DFT results

## germanium (100)-(2×1) surface, dimer dangling bonds each saturated by one H, reaction Ge-H* + WF6 → Ge-F* + WHF5 (ligand's swap with surface hydrogen), cell cross-section 1.28 nm² parallel to the surface
r2SCAN+rVV10 results
remark: not checked against measurements
adsorption energy before reaction (negative if bound): -0.35 eV
reaction energy (from the separated reactants to the separated products): 1.29 eV
reaction energy (from the separated reactants to the adsorbed products, before desorption): 0.41 eV
desorption energy of the gaseous product: 0.88 eV

## wurtzite AlN (space group P63mc), Ca on Al's site next to Zr on Al's site, charge -1, spin 1/2, about Cs symmetry, nucleus: Zr with 5 N at 2.07 to 2.73 Å, part of the defect and with the most spin
r2SCAN on HSE06 geometries results
net spin on the atom (in its Voronoi cell): 0.514 electrons

## monoclinic-phase (001) HfO₂ on top of a-SiO₂, O vacancy (charge -2; 5.9 Å into the monoclinic HfO2 from the interface; nearest its centre are Hf at 1.8 Å, Hf at 1.9 Å and Hf at 2.0 Å) in a stack
PBEsol on HSE06 geometries results
remark: atoms' shifts narrowly missed their lab check; one small model of the interface
initial-state Hf 4f binding-energy shift caused by the defect (one atom 1.8 Å from the defect's centre): -0.89 eV
initial-state Hf 4f binding-energy shift caused by the defect (one atom 1.9 Å from the defect's centre): -0.35 eV
initial-state Hf 4f binding-energy shift caused by the defect (one atom 2.0 Å from the defect's centre): -1.04 eV
initial-state O 1s binding-energy shift caused by the defect (one atom 2.4 Å from the defect's centre): -0.20 eV
initial-state O 1s binding-energy shift caused by the defect (one atom 2.5 Å from the defect's centre): -0.19 eV
initial-state O 1s binding-energy shift caused by the defect (mean over 2 atoms 2.7 Å from the defect's centre): -0.30 eV

## low-density amorphous InGaZnO₄ (5.24 g/cm³), O atom (bonded to 1 In and 2 Ga; 2.87 Å from the defect) at an O vacancy (charge 0; the missing O was bonded to 2 Ga and 1 Zn; nearest metals Ga at 1.3 Å, Ga at 1.5 Å, Zn at 3.1 Å, Ga at 3.9 Å and In at 3.9 Å)
r2SCAN results
remark: not checked against measurements; a learned potential made the glass; with the core hole its sign may differ
initial-state O 1s binding-energy shift (relative to its element's mean in the defect-free film): -0.18 eV
initial-state O 1s binding-energy shift (relative to the same atom without the defect): -0.13 eV

## α-quartz SiO₂(0001) with 9.7 geminal silanols per nm² after substituting Cl for 6.3 OH per nm², one impact of a neutral 50 eV Ar atom, incident along the normal, aimed at a point 0.1 Å from the highest Si atom, on a line that passes 1.97 Å from Cl 2.7 Å above the top and 1.32 Å from H 1.7 Å above the top, slab at 0 K, at the moment of the greatest force on the projectile
RPBE on r2SCAN geometries results
remark: not checked against measurements; one trajectory, not a mean
potential energy (relative to the slab at rest and the projectile far away): 21.96 eV

## unfunctionalized (0001) face of hexagonal La₂O₃, C atom (bonded to 3 F and C; one of 2 alike) of intact adsorbed hexafluoroacetylacetone (enol), areal coverage of 0.83 per square nanometer
r2SCAN on r2SCAN+rVV10 geometries results
Bader charge of C (ground state): 1.81 e
range of the initial-state C 1s shifts over the like atoms (highest less lowest): 0.30 eV

## interstitial Rh atom in a-SiOₓ (x = 1.5), charge +1, Fermi level at the gap centre, ⟨lowest-energy site⟩ averaged over the simulation cells
r2SCAN results
remark: not checked against measurements; the glass is a bond-switching model; the glass settled further in some cells
solution energy (against bulk Rh): 1.79 eV
solution energy (against a free Rh atom): -3.62 eV

## Mg-doped InAlP₂ (P-4m2, 1.4×10²¹ cm⁻³, 12.5% of In sites substituted), ordered-alloy model without spin-orbit coupling, periodic arrangement of neutral dopant atoms, undoped bulk r2SCAN cell dimensions
r2SCAN results
remark: not checked against measurements
Fermi level below the valence band edge (undoped host with as many holes in rigid bands): 0.297 eV
density of states at the Fermi level (undoped host with as many holes in rigid bands): 9.4e+21 per eV per cm³

## the gas-phase protolysis MoO2(NH2)Cl + NH3 → MoO2(NH2)2 + HCl
transition-state theory with Eckart tunneling on r2SCAN-D4//ωB97X-D3(BJ) results
remark: the same calculation in ωB97M-V missed its lab check on rates
log10 of the rate constant in cm³ molecule⁻¹ s⁻¹ (100 °C, high-pressure limit): -20.4
log10 of the rate constant in cm³ molecule⁻¹ s⁻¹ (200 °C, high-pressure limit): -18.9
log10 of the rate constant in cm³ molecule⁻¹ s⁻¹ (300 °C, high-pressure limit): -17.9
log10 of the rate constant in cm³ molecule⁻¹ s⁻¹ (400 °C, high-pressure limit): -17.1

## C-type scandia, Mg substitutional on Sc, Sc sublattice position coordinated by 6 O atoms, mean separation 2.12 Å, total spin magnetization 2 μB (charge state +1), 1 μB (charge state 0)
HISS results
remark: the same atoms are lower as another defect
mass-weighted displacement ΔQ between the charge states (+1/0): 2.25 amu^½ Å
largest displacement of an atom between the charge states (+1/0): 0.22 Å

## Ga on Ni's site in amorphous Ni50Zr50, mean over sites
PBEsol on r2SCAN geometries results
remark: not checked against measurements; a learned potential made the glass; only 2 sites gave a value; sites were chosen for an easy hop of the host's atom
binding energy to a neighbouring Ni vacancy (positive if they attract): 0.08 eV
barrier to hop into a neighbouring Ni vacancy: 0.42 eV

## single Ir dopant replacing a host atom 4.4 Å under the Ru(101̄1) surface
rev-vdW-DF2 results
remark: this method missed its lab check on pure metals
substitution energy (Ir taken from solid Ir, Ru returned to solid Ru): -0.23 eV

## 4H-silicon carbide (space group P6₃mc), complex formed by a P substitutional on C and an interstitial H atom, C site with quasi-cubic stacking, spin magnetic moments of 0 μB in the +2 charge state and 1 μB in the +1 charge state, with the +1 state in a metastable atomic configuration
r2SCAN results
remark: one charge is never the lowest (negative U); it has rearranged away from the named sites; the pair isn't bound at some charges; this method missed its lab check
transition level above valence band (+2/+1): 2.17 eV
transition level below conduction band (+2/+1): 0.44 eV

## HfN (space group Fm-3m), Br trapped at a vacancy of N, Br next to 6 Hf and 12 N, including the vacancy's formation, Br taken from HBr with release of H2, removed N referred to the pure element
r2SCAN+rVV10 on rescaled r2SCAN geometries results
remark: not checked against measurements
solution energy (without zero-point energy): 8.20 eV
solution energy (with zero-point energy from r2SCAN): 8.22 eV

## acetylacetone (enol) adsorbed on bare α-Al2O3(1-102), coverage 0.82 per nm², reacted: split into C5H7O2 (on Al) and H (on O), 1 O-H bond opened
RPBE-D3//r2SCAN+rVV10 results
remark: other products may be lower
reactive adsorption energy from the gas (negative if exothermic): -2.54 eV

## shorted parallel-plate capacitor made of (0001)-oriented WZ Ga₀.₆₇Sc₀.₃₃N and (001)-oriented, aluminum-terminated RuAl electrodes, t = 8 cation layers, ordered zigzag chains of minority cations, RuAl (CsCl type) strained to film, monodomain, abrupt interfaces
r2SCAN+rVV10 results
remark: not checked against measurements
out-of-plane electric field in the film (negative if it opposes the polarization): -1.2 MV/cm

## Al diffusion along the coincidence interface of Rh(111) with β-Si3N4(0001), matched at 25:3 surface cells, rotated by 30°, Si3N4 strained by 2% and 2%
r2SCAN results
remark: this method missed its lab check; an idealized interface
energy of the substitutional Al above the most stable state of Al there: 0.00 eV
energy of the pair of substitutional Al and a vacancy on Rh sites above the most stable state of Al there: 0.70 eV
energy of the Al interstitial or interstitialcy above the most stable state of Al there: 1.10 eV

## amorphous oxide of In and Ga in the atomic ratio 1:2, O atom (bonded to 2 In and 2 Ga; 3.08 Å from the defect) at an O vacancy (charge 0; the missing O was bonded to 1 In and 2 Ga; nearest metals In at 1.7 Å, Ga at 1.8 Å, Ga at 2.8 Å, Ga at 3.1 Å and In at 3.3 Å)
HSE06 on r2SCAN geometries results
remark: such values missed their lab check; a learned potential made the glass; includes a lasting rearrangement of the glass
quadrupole coupling C_Q of ¹⁷O: 5.26 MHz

## zincite (zinc(II) oxide), Mn substitutional on Zn, charge state +1, 4 unpaired electrons, free-carrier scattering neglected, defect concentration 1 × 10²⁰ cm⁻³, directionally averaged
HSE06 (partly with r2SCAN force constants) + T-matrix and Boltzmann transport results
remark: the same calculation in r2SCAN missed its lab check on dopants that give free carriers; the defect's scattering is probably a little low; leaves out scattering by the defect's spin or reorientation; from a small supercell, whose images affect the defect strongly
reduction of the lattice thermal conductivity at 300 K: 29 %
added thermal resistivity at 300 K: 7.6 m K/kW

## one Re atom on free-standing monolayer 1H-WS2 with O in place of one S of the upper face
r2SCAN+rVV10 results
remark: not checked against measurements; a trap on the path costs more to leave; from below, a trap on the path costs more to leave; assumes that the spin changes freely
barrier to pass through the sheet from where it lands (from above): 2.30 eV
barrier to pass through the sheet from where it lands (from below): 2.12 eV

## a-SiOCN containing 11 at.% H (Si₄₀O₄₀N₁₈C₁₀H₁₄ cell), reaction Si-C + HCl → Si-Cl + H-C of one molecule with one Si-C bond, at one 1.98 Å bond picked for a low product, with the attacked Si bonded to 2 O, 1 N and 1 C, and the leaving C to 2 H and 2 Si at angles of 97°, 109° and 140° to the bond, with the molecule beside it, before it reacts
r2SCAN+rVV10 results
remark: the glass is a bond-switching model
Bader charge of the attacked Si: 3.04 e
Bader charge of the leaving C: -1.33 e
Bader charge of the molecule's Cl: -0.36 e
Bader charge of the transferred H: 0.36 e

## amorphous oxide of In and Zn in the atomic ratio 1:1, Zn atom (with a share of the trapped electrons; neighbours O at 1.98, 2.02 and 2.10 Å; nearest metal In at 2.72 Å; 4.08 Å from the defect) at interstitial H (charge -1; as a hydroxyl; nearest metals Zn at 2.5 Å, Zn at 2.6 Å, Zn at 2.7 Å, In at 2.9 Å and Zn at 3.2 Å)
r2SCAN results
remark: a learned potential made the glass; it may ionize in a larger cell; metals trap two of the electrons, and in HSE06 such forms are almost never as stable as charge +1
gain of s electrons in the atom's sphere (relative to the same atom without the defect): 0.07

## aqueous cleavage of the Si-O bond of Si(OH)3-OC(O)CH3 (a cluster model of deposited SiO2) by acid hydrolysis with H3O⁺, microsolvated by 3 extra waters, 1 mol/L etchant, associative route
r2SCAN-D4/SMD//B3LYP-D4 results
remark: this method missed its lab check; the change with temperature is unreliable; probably too high, as the hydronium must stay beside the bond
log10 of the Eyring rate per bond in s⁻¹ (80 °C, 1 mol/L of etchant): 2.8
log10 of the Eyring rate per bond in s⁻¹ (160 °C, 1 mol/L of etchant): 2.6

## amorphous oxide of Ga and Zn in the atomic ratio 2:1, Ga atom (bonded to 5 O; 3.59 Å from the defect) at an O vacancy holding one H (charge -1; as H on metal; the missing O was bonded to 2 Ga and 1 Zn; nearest metals Ga at 1.6 Å, Zn at 1.8 Å, Ga at 3.1 Å, Zn at 3.4 Å and Ga at 3.5 Å)
r2SCAN results
remark: not checked against measurements; a learned potential made the glass; metals trap two of the electrons; without the cell's charged background, about 0.2 eV higher per unit of positive charge; with the core hole its sign may differ
initial-state Ga 1s binding-energy shift (relative to its element's mean in the defect-free film): -0.08 eV
initial-state Ga 1s binding-energy shift (relative to the same atom without the defect): -0.05 eV